Calculated properties

We ran DFT-PBE on GaAlP2 (#160) (+1.2% shear strain between [0001] and [1-100]) (remark: doubtful: the cell may not be fully relaxed) and found that its mh* (harmonic average over directions) is 0.283 m₀, its E(ε) − E(0) is 0.406 meV/atom and its stress in shear is 0.523 GPa.
We ran PET-OMat-S (machine-learned potential) on MnCrP2 (#164) (remark: without LO-TO splitting) and found that its ω_max(Γ) is 402 cm⁻¹.